Computed values

Within B3LYP, InP is found to have a calculated band gap of 1.3 eV. Measurements on it find a band gap of 1.29 eV (298 K).
Within r2SCAN, ordered Ta₁.₅Nb₁.₅Sn (R32) is found to have a volume of 19 Å³ per atom.
CoFeP (Pnma) was studied in r2SCAN, where its volume equals 11 Å³ per atom.
Within HSE06, AlZn₂CuS₄ (I4̄2m) is found to have a volume of 19 Å³ per atom.
Within phonons at Γ and the response to a field (r2SCAN), monoclinic Cu₂GeS₃ is found to have a static permittivity, as AMSET was given it of 13.9 and a polar phonon's effective energy of 36 meV.
Al₂Cs₂As₂O₇ (Imm2) was studied in r2SCAN+rVV10, where its magnetic moment equals 0.0 μB per atom.
cubic antiperovskite Na₃OI was studied in r2SCAN, where its bulk modulus equals 34 GPa.
Within r2SCAN, Mn₃Mo₃B₄ (131) (Amm2) is found to have a surface energy of 3.0 J/m².
K3Ni2O4 (Cmcm) (temperature: 300) was studied in Boltzmann equation in PET-OMat, on a structure that the potential relaxed and DFT didn't (remark: without scattering by spins), where its mean lattice thermal conductivity at 300 K by the Boltzmann equation in a learned potential equals 2.72 W/(m K), its lattice thermal conductivity in its best direction at 300 K by the Boltzmann equation in a learned potential equals 4.30 W/(m K), its lattice thermal conductivity in its worst direction at 300 K by the Boltzmann equation in a learned potential equals 1.63 W/(m K), its ratio of the best direction's lattice thermal conductivity to the worst's at 300 K by the Boltzmann equation in a learned potential equals 2.63, its mean lattice thermal conductivity with one isotope of each element at 300 K by the Boltzmann equation in a learned potential equals 2.76 W/(m K) and its lattice thermal conductivity along a at 300 K by the Boltzmann equation in a learned potential equals 2.24 W/(m K).
Within Boltzmann equation in r2SCAN+rVV10, BiS2 (C2/m) is found to have a share of the lattice thermal conductivity that is tunnelling between modes at 300 K by the Boltzmann equation in r2SCAN of 12.19 %, a ratio of the best direction's lattice thermal conductivity to the worst's at 300 K by the Boltzmann equation in r2SCAN of 3.52, a lattice thermal conductivity in its worst direction at 300 K by the Boltzmann equation in r2SCAN of 0.70 W/(m K), a mean width of the phonons, as a share of their frequency, at 300 K by the Boltzmann equation in r2SCAN of 4.25 % and a mean lattice thermal conductivity in r2SCAN with dispersion forces at 300 K of 1.6 W/(m K).
GaHgSbTe (R3m) was studied in HSEsol, where its calculated least direct gap equals 0.26 eV, its calculated band gap with spin-orbit coupling equals 0.00 eV, its density equals 7.01 g/cm³ and its energy above competing phases equals 8 meV/atom.
Within HSE06, Ga₂MgSiN₄ (I4̄2m) is found to have a least vertical distance from the electrons' band to the next, near its edge, in HSE06, up to 5 eV of 0.37 eV.
Within r2SCAN, HgAl2Te4 (I-4) is found to have a lattice thermal conductivity along a at 300 K by the Boltzmann equation in r2SCAN of 1.88 W/(m K), a lattice thermal conductivity along b at 300 K by the Boltzmann equation in r2SCAN of 1.88 W/(m K), a lattice thermal conductivity along c at 300 K by the Boltzmann equation in r2SCAN of 1.82 W/(m K), a free path beyond which half of the heat is carried at 300 K by the Boltzmann equation in r2SCAN of 91.8 nm, a mean lattice thermal conductivity with one isotope of each element at 300 K by the Boltzmann equation in r2SCAN of 1.87 W/(m K) and a share of the heat-carrying phonons' scattering that is by four-phonon collisions at 300 K by the Boltzmann equation in r2SCAN of 13.0 %.
Within AMSET, without screening, in r2SCAN with spin-orbit coupling, HgBeTe2 (I-42d) (temperature: 600, carriers: electrons, doping: 19) is found to have a Seebeck coefficient with 10¹⁹ electrons per cm³ at 600 K by AMSET of -409 μV/K.
AgCd (Pm-3m) was studied in r2SCAN, where its magnetic moment equals 0.0 μB per atom.
Al₃Ir (P6₃/mmc) was studied in r2SCAN, where its magnetic moment equals 0.0 μB per atom.
Within r2SCAN+U with the gap of HSE06, with independent particles, V₃Mg₂O₈ (C2/m) is found to have a film's extinction coefficient k at 248 nm of 0.80 and a film's refractive index n at 248 nm of 2.69.
Na₂TeO₃ (P2₁/c) was studied in HSE06, where its calculated least direct gap equals 4.60 eV, its calculated band gap with spin-orbit coupling equals 4.51 eV, its density equals 4.18 g/cm³ and its energy above competing phases equals -61 meV/atom.
ZnMg₂S₃ (101) (Cc) was studied in r2SCAN, where its surface energy equals 0.6 J/m².
Na2MgGeO4 (Pc) was studied in G₀W₀@r2SCAN, with spin-orbit coupling where it matters, at 300 K, where its density-of-states mass of the holes by G0W0 equals 7.15 mₑ.
Within r2SCANh, Zn₆K₂O₇ (P4₂/mnm) is found to have a formation energy of -1.6 eV per atom.
Within r2SCAN, ZnBa₂S₃ (Pnma) is found to have a lattice thermal conductivity along a at 300 K by the Boltzmann equation in r2SCAN of 1.86 W/(m K), a lattice thermal conductivity along b at 300 K by the Boltzmann equation in r2SCAN of 2.14 W/(m K), a lattice thermal conductivity along c at 300 K by the Boltzmann equation in r2SCAN of 1.55 W/(m K), a free path beyond which half of the heat is carried at 300 K by the Boltzmann equation in r2SCAN of 28.6 nm, a mean lattice thermal conductivity with one isotope of each element at 300 K by the Boltzmann equation in r2SCAN of 1.86 W/(m K) and a share of the heat-carrying phonons' scattering that is by four-phonon collisions at 300 K by the Boltzmann equation in r2SCAN of 4.5 %.
Within derived from AMSET without the carriers' screening of phonons (r2SCAN's bands fitted to HSE06's, with spin-orbit coupling), and from the phonons' Boltzmann equation (r2SCAN), chalcopyrite AlLiTe₂ is found to have a peak figure of merit with electrons at 300 K for the calculated lattice of 0.0368.
InCdAgS₃ (Cm) was studied in r2SCAN-L, where its mean shielding of ¹¹³Cd equals 3172 ppm and its spread of ¹¹³Cd's shielding between its sites equals 0 ppm.